Calculated properties

Ca2IrAl [R3m], Mössbauer hyperfine parameters of 193Ir | r2SCAN+rVV10 | isomer shift at Ir nuclei with respect to a metallic Ir absorber 1.79 mm/s
V3W3Si2 [R32] | DFT (r2SCAN) | bulk modulus B 256 GPa
Zr2Au3Al5 [Cmc2_1] | DFT (r2SCAN) | electronic DOS at the Fermi energy 0.26 per eV per atom
Mg14NiCoO16 [P4/mmm] | r2SCAN+U | d_NN(Mg–O) 2.08 Å | d_NN(Co–O) 2.10 Å | d_NN(Ni–O) 2.10 Å
K2MgHgF6 [Fm-3m] | DFT (r2SCAN) | formation energy relative to the convex hull 29 meV atom⁻¹ | cohesive energy E_c 3.76 eV per atom | density 4.55 g/cm³ | ΔE_f with SOC -2.842 eV per atom
TmRh2Ge2 [I4/mmm] | DFT (r2SCAN) | hyperbolic bandwidth 0.00 eV | average interband ε₂ between 800 and 2500 nm 31
CsGdSe2 [R-3m] | r2SCAN+rVV10 | magnitude of e²qQ/h at the Gd site 109 MHz | highest nuclear quadrupole resonance frequency of gadolinium 54.6 MHz | electric field gradient (EFG) V_zz at selenium nuclei -0.24 ×10²¹ V/m² | Se quadrupolar asymmetry parameter η_Q 0.10
Y3RhIn2Al3 [P-62m] | DFT (r2SCAN) | average Bader charge of Y 1.59 e | average Bader charge of Rh -2.95 e | average Bader charge of In -1.79 e | average Bader charge of Al 0.59 e
Mg2Ir2Si [P4/mbm] | DFT (r2SCAN) | imaginary dielectric function ε_2 (interband only) at 3 eV 15 | imaginary dielectric function ε_2 (interband only) at 5 eV 9.4
LiVP2Se6 [C2] | hybrid DFT (HSE06) | calculated lowest direct bandgap 1.56 eV
Na5PS4Cl2 [Amm2] | hybrid DFT (HSE06) | calculated bandgap 3.92 eV
K3MnU2Se6 [C2/m] | r2SCAN+rVV10 | occupied U 5f band center relative to the valence band maximum -0.66 eV | number of 4p electrons per selenium atom in filled states 4.8 | occupied Se 4p band center relative to the valence band maximum -3.02 eV
Ti4AgGaC2 [P6_3/mmc] | DFT (r2SCAN) | partial DOS of Ti 3d states at E_F per eV and Ti atom 0.80 | partial DOS of Ag 4d states at E_F per eV and Ag atom 0.088 | partial DOS of Ga 4s states at E_F per eV and Ga atom 0.026 | partial DOS of Ga 4p states at E_F per eV and Ga atom 0.14 | partial DOS of C 2p states at E_F per eV and C atom 0.047
KRhH2Cl8 [P-1] | r2SCAN+rVV10 | electron DOS mass m_de 4.3 m₀ | effective density of states in the conduction band at 300 K 2.2e+20 cm⁻³ | gap to the next-higher conduction band in the same spin channel 0.04 eV | hole effective mass 9.9 m₀ | hole DOS mass m_dh 10 m₀ | effective DOS N_v (T = 300 K) 8.3e+20 cm⁻³
SrSc2Pt3 [P4/mmm] | DFT (r2SCAN) | hyperbolic bandwidth 0.00 eV | average interband ε₂ between 800 and 2500 nm 21
Mn2IBr3 [P-3m1] | r2SCAN+U+rVV10 | number of 3d electrons per manganese atom in filled states 5.2 | occupied Mn 3d band center relative to the valence band maximum -3.66 eV | number of 5p electrons per iodine atom in filled states 5.5 | occupied I 5p band center relative to the valence band maximum -1.84 eV | number of 4p electrons per bromine atom in filled states 5.6 | occupied Br 4p band center relative to the valence band maximum -2.59 eV